Within transition-state theory on PBE0-D3(BJ), the gas-phase reaction Ge(OtBu)4 + H2O → Ge(OH)(OtBu)3 + tBuOH (remark: not checked against measurements; the barrier from the reactants' complex may be much higher) is found to have a log10 of the rate per molecule in s⁻¹ under 100 Pa of the co-reactant (200 °C) of -6.8, a log10 of the rate per molecule in s⁻¹ under 100 Pa of the co-reactant (300 °C) of -5.2 and a log10 of the rate per molecule in s⁻¹ under 100 Pa of the co-reactant (400 °C) of -4.1.

Within transition-state theory on ωB97M-V//PBE0-D3(BJ), the gas-phase reaction Sn(NMe2)4 + HF → SnF(NMe2)3 + HNMe2 (remark: not checked against measurements; the reactants first form a complex; the barrier from the reactants' complex may be much higher; at the collision or kT/h limit) is found to have a log10 of the rate per molecule in s⁻¹ under 100 Pa of the co-reactant (400 °C) of 6.9.